First-principles data

| compound | symmetry | system | functional | remark | result |
|---|---|---|---|---|---|
| HfZrO4 | Pc | Sc on Hf's site next to a vacancy of O, an ordered alloy, in its lowest form at each charge | DD-r²SCAN | its two charges lie on unlike sites or axes; not checked against measurements | (−/0) charge transition level above the VBM 4.70 eV; pressure coefficient of ε(0/-1) − EV -5 meV/GPa; rate of change with pressure of EC − ET for the (0/-1) level 18 meV/GPa |
| hafnon (hafnium(IV) silicate) | - | F-on-O substitution, net spin 0 μB at charge +1 and 1 μB at charge 0 | DFT (r2SCAN) | one charge is never the lowest (negative U); this method missed its lab check | (0/+) charge transition level above the VBM 5.32 eV; (0/+) charge transition level below the CBM 0.67 eV |
| beta-trisilicon tetranitride | - | Si-on-N antisite defect paired with the H interstitial, on the N site with 3 Si neighbours at a mean 1.74 Å, net spin 0 μB at charge 0 and 1 μB at charge -1 | HISS | one charge is never the lowest (negative U); this method missed its lab check | (−/0) charge transition level above the VBM 5.74 eV; (−/0) charge transition level below the CBM 0.88 eV |
| stibnite (diantimony trisulfide) | - | Bi-on-S substitution, on the 4c site with 3 Sb neighbours at a mean 2.75 Å | hybrid DFT (HSE06) | spin-orbit coupling matters here, and is left out; not checked against measurements | (3+/5+) charge transition level above the VBM 0.42 eV; (3+/5+) charge transition level below the CBM 1.42 eV |
| cubic ordered AlSb0.75As0.25 | P-43m, cubic | Co interstitial, an ordered alloy | r²SCAN+rVV10 with HSE06 band edges | a lower state may be missing; spin-orbit coupling matters here, and is left out; less sure for a partly filled d or f shell | (0/+) charge transition level above the VBM 1.38 eV; (0/+) charge transition level below the CBM 0.04 eV |
| gallium monoarsenide (GaAs) | - | As self-interstitial, net spin 0 μB at charge +1 and 1 μB at charge 0, in a metastable form at charge +1 | HISS | this method missed its lab check | (0/+) charge transition level above the VBM 0.45 eV; (0/+) charge transition level below the CBM 1.26 eV |
| MgZn7Se8 | F-43m | Ru on Zn's site, an ordered alloy, on the 4b site with 4 Se neighbours at a mean 2.47 Å | hybrid DFT (HSE06) | less sure for a partly filled d or f shell; the host's gap may be too narrow | (+/2+) charge transition level above the VBM 0.40 eV; (+/2+) charge transition level below the CBM 2.09 eV; (0/+) charge transition level above the VBM 0.81 eV; (0/+) charge transition level below the CBM 1.69 eV; (−/0) charge transition level above the VBM 1.88 eV; (−/0) charge transition level below the CBM 0.62 eV |
| cubic ordered Ga0.25Al0.75P | P-43m, cubic | K-on-Al substitution, an ordered alloy | r²SCAN with HSE06 band edges + a polaron self-interaction correction | a charge may not be stable | (2−/−) charge transition level above the VBM 1.61 eV; (2−/−) charge transition level below the CBM 0.70 eV |
| monoclinic Al7BN8 | Cm, monoclinic | Si interstitial, an ordered alloy | r²SCAN with HSE06 band edges | a lower state may be missing; the host's gap may be too narrow; not converged with the cell's size | (+/2+) charge transition level above the VBM 3.20 eV; (+/2+) charge transition level below the CBM 1.88 eV; (0/+) charge transition level above the VBM 3.61 eV; (0/+) charge transition level below the CBM 1.47 eV |
| wurtzite AlN | P63mc | Sc on Al's site next to Ti on Al's site, in its lowest form at each charge | DFT (r2SCAN) | not checked against measurements | (0/+) charge transition level above the VBM 3.17 eV; pressure coefficient of ε(+1/0) − EV 9 meV/GPa; rate of change with pressure of EC − ET for the (+1/0) level 33 meV/GPa |
| CuAu-I Ga0.5Al0.5As | - | Pd-on-Al substitution, an ordered alloy | hybrid DFT (HSE06) | less sure for a partly filled d or f shell | (0/+) charge transition level above the VBM 0.14 eV; (0/+) charge transition level below the CBM 1.71 eV; (−/0) charge transition level above the VBM 0.80 eV; (−/0) charge transition level below the CBM 1.04 eV; (2−/−) charge transition level above the VBM 1.40 eV; (2−/−) charge transition level below the CBM 0.45 eV |
| rhombohedral LaAlO3 | R-3c | Re on Al's site | r²SCAN with HSE06 band edges | spin-orbit coupling matters here, and is left out; less sure for a partly filled d or f shell; r2SCAN misplaces the host's 4f levels; the host's gap may be too narrow | (0/+) charge transition level above the VBM 4.17 eV; (0/+) charge transition level below the CBM 1.15 eV; (−/0) charge transition level above the VBM 4.59 eV; (−/0) charge transition level below the CBM 0.72 eV; (2−/−) charge transition level above the VBM 4.87 eV; (2−/−) charge transition level below the CBM 0.45 eV |